Simulation summary

[r2SCAN+rVV10] C₂H₆ on the fluorinated (111) surface of bixbyite In₂O₃ carrying 3.4 bridging F atoms per nm², not dissociated, surface concentration 0.56E14 cm-2 (remark: not checked against measurements): adsorbate binding energy Eb (more negative = stronger binding) = -0.45 eV
[r2SCAN+rVV10//rev-vdW-DF2] atomic Br adsorbed on Sc/Si-terminated ScSi(010) (axes c < a < b) (remark: the same calculation in rev-vdW-DF2 missed its lab check): adsorption energy ΔE_ads (exothermic negative) = -4.53 eV, reaction energy of formation from gaseous HBr and gaseous H₂ = -2.84 eV